Within PET-OMat-S (machine-learned potential), BaAg2GeSSe3 (space group P1, #1) is found to have a volume of 27.2 Å³ per atom.

SrOs2O6 (space group P-31m, #162) (+0.5% biaxial strain in the (0001) plane) was studied in LDA, where its volume equals 13.3 Å³ per atom.

LaY2LuO6 (space group P3m1) was studied in LDA, where its formation energy equals -3.82 eV per atom.

Within rVV10, TiWS2Te2 (space group P-6m2, #187) (+2% uniaxial strain along [11-20]) is found to have a volume of 22.9 Å³ per atom.

Within r²SCAN, KSnS3 (space group P-1) is found to have a lowest optical phonon at the zone centre (negative if imaginary) of 59.92 cm⁻¹.

Within PBEsol, ZnCdSn3O8 (space group Cm, #8) (+1% uniaxial strain along [010]) (remark: doubtful) is found to have a static dielectric constant of 11.9.

Within MACE-MPA-0 (machine-learned potential), LiZrSe2 (space group P-3m1, #164) (-0.75% uniaxial strain along [0001]) is found to have a lowest optical phonon at the zone centre (negative if imaginary) of 129.0 cm⁻¹.

TiNiCo4 (space group F-43m, #216) was studied in MACE-MPA-0 (machine-learned potential), where its lowest optical phonon at the zone centre (negative if imaginary) equals 75.51 cm⁻¹.

Within r²SCAN, Mg3Mn2HgS6 (space group P3m1, #156) (remark: not the ground state) is found to have a hole mass (harmonic mean over directions) of 0.659 m_e and a largest spin moment on one atom of 4.434 μB.

Li2Hg2PSb (space group R3m) was studied in PBEsol (remark: without LO-TO splitting), where its highest zone-center phonon equals 301 cm⁻¹.

CsLuSe2 (space group P6_3/mmc, #194) was studied in r²SCAN, where its volume equals 31.2 Å³ per atom.

Pd8Te (space group I4/mmm, #139) (+2% uniaxial strain along [001], other dimensions held) was studied in PET-OMat-S (machine-learned potential) (remark: without LO-TO splitting), where its highest zone-center phonon equals 171 cm⁻¹.

Ag2ZnGeTe4 (space group I-4) was studied in revM11, where its computed smallest direct gap equals 4.799 eV.

Ag2CdSiSeTe3 (space group Cm, #8) was studied in SevenNet-l3i5 (machine-learned potential), where its volume equals 30.9 Å³ per atom.

AuGaSe2 (space group I-42d, #122) was studied in HSE06, where its computed smallest direct gap equals 0.228 eV.

Within PET-OMAD-S (machine-learned potential), ScKTe2 (space group P-421m) is found to have a volume of 32.6 Å³ per atom.

hexagonal perovskite Ba5Ta4O15 (+0.8% uniaxial strain along [1-100]) was studied in PET-OMat-S (machine-learned potential) (remark: without LO-TO splitting), where its highest zone-center phonon equals 829 cm⁻¹.

ZnTiPt6 (space group P4/mmm, #123) was studied in r²SCAN+SOC, where its formation energy equals -0.67 eV per atom.

BaScSiF (space group P4/nmm, #129) (+1.5% biaxial strain in the (100) plane, other dimensions held) was studied in GW (G0W0@r²SCAN), where its computed smallest direct gap equals 1.718 eV.

Within r²SCAN, KBiW2O8 (potassium bismuth tungstate) (space group I-4, #82) (remark: without LO-TO splitting) is found to have a highest zone-center phonon of 926 cm⁻¹.

LiCaScF6 (space group P3, #143) was studied in DD-RSH-CAM, where its computed smallest direct gap equals 13.38 eV.

NbZr2CN2 (space group I4mm, #107) (on the lattice of HfZr2CN2) was studied in optB88-vdW, where its density of states within about 0.2 eV of the Fermi level equals 0.336 states/eV per atom.

Cs2PbBr4 (space group C2/m, #12) (-2% biaxial strain in the (010) plane) was studied in DD-RSH-CAM, where its computed smallest direct gap equals 5.035 eV.

Within HSEsol, Na2PtI6 (space group R-3, #148) (+1.5% uniaxial strain along [11-20]) is found to have a computed smallest direct gap of 1.983 eV.

VRhSb (space group F-43m) (at 5 GPa) was studied in PBEsol, where its lowest optical phonon at the zone centre (negative if imaginary) equals 213.6 cm⁻¹.

Within PET-OMat-S (machine-learned potential), OsPdBi (space group F-43m) is found to have a formation energy of 0.80 eV per atom.

Within MACE-MPA-0 (machine-learned potential), RbS3Br (space group R3m, #160) is found to have a volume of 35.1 Å³ per atom.

Within HSE06, Al7P2As3Sb2 (space group R3m, #160) is found to have a computed band gap of 0.91 eV.

BaIrNiZn (space group R3m, #160) was studied in MACE-MPA-0 (machine-learned potential), where its lowest optical phonon at the zone centre (negative if imaginary) equals 45.53 cm⁻¹.

full-Heusler TiNi2In was studied in r²SCAN+rVV10, where its density of states within about 0.2 eV of the Fermi level equals 0.820 states/eV per atom and its mean Fermi velocity equals 3.125 10⁵ m/s.

MgPbSn4Se6 (space group P2/m, #10) (+3.6% shear strain between [001] and [010]) was studied in SCAN+rVV10, where its energy relative to the unstrained cell equals 4.513 meV/atom and its shear stress equals 1.493 GPa.

BaMgIn2 (space group Fm-3m, #225) (on the lattice of CaMgIn2) was studied in r²SCAN, where its mean distance to the nearest neighbour equals 3.200 Å and its mean distance from the Ba site to its 8 nearest neighbours equals 3.200 Å.